Within r2SCAN, RaLaEuZnO5 (Fmmm, #69) is found to have a Eu spin moment magnitude (with SOC) of 5.97 μ_B and a total ms (with SOC) of 5.97 μB per formula unit.

La2Pt6CuB (R-3m) was studied in r2SCAN, where its La 5d PDOS per atom integrated over occupied states equals 2.0, its lanthanum 5d band centre (filled states only, Fermi level at zero) equals -3.18 eV, its La 4f PDOS per atom integrated over occupied states equals 0.2, its lanthanum 4f band centre (filled states only, Fermi level at zero) equals -2.47 eV, its Pt 5d PDOS per atom integrated over occupied states equals 8.9 and its platinum 5d band centre (filled states only, Fermi level at zero) equals -3.23 eV.

Within r²SCAN+rVV10, C2H5Cl3O (Pca21, #29) is found to have an average Bader charge of C of 0.42 e, an average Bader charge of H of 0.19 e, an average Bader charge of O of -1.20 e and an average Bader charge of Cl of -0.19 e.

Within r2SCAN, Ni5SnB (P4/mmm, #123) is found to have a dNN(Ni–B) of 2.12 angstrom and a dNN(Ni–Sn) of 2.51 angstrom.